Calculated properties

At the rev-vdW-DF2 level, the reaction Ru(CH3C(O)CHC(CH2)O)(acac)2* → Ru(acac)2* + CH3C(O)CHC(CH2)O* on Ru(0001) (acac: acetylacetonate) (remark: this method puts whole depositions too far uphill; close to its periodic image, so may depend on the cell's size) shows a ΔE of reaction with adsorbates at infinite separation of -0.54 eV.